First-principles data

compound & case & theory & shortest C–Rh bond length between adsorbate and surface [Å] & largest Rh-C bond length inside the adsorbate [Å] & longest C–C bond in the adsorbed species [Å] \\
\hline
Rh(MeCp)(chd) adsorbed on Rh(111) & chd: 1,3-cyclohexadiene & rev-vdW-DF2 & 2.23 & 2.38 & 1.54 \\